Formula & System & Theory & Remark & Atoms-in-molecules (AIM) charge of the reacting Ru atom at the transition state [e] & Atoms-in-molecules (AIM) charge of the reacting C atom at the transition state [e] & Atoms-in-molecules (AIM) charge of the reacting H atom at the transition state [e] \\
\hline
bare Ru(0001) & reaction RuCp2 → C10H9Ru* + H* (by C-H scission; RuCp2 = bis(cyclopentadienyl)ruthenium) at a full inhibitor layer of bis(dimethylamino)dimethylsilane (bound by SiMe2(NMe2)2 → SiC6H17N2* + ½ H2; 1.9 per nm²), 1.57 nm² cell & r²SCAN+rVV10 & an unconfirmed saddle; the inhibitors move aside, over an unknown barrier & 0.08 & -0.28 & -0.03 \\